compound, space group, system, method, surface energy [J/m²]
TiZnSiO₅, "Cc, No. 9", (010) surface plane, DFT-r2SCAN, 1.31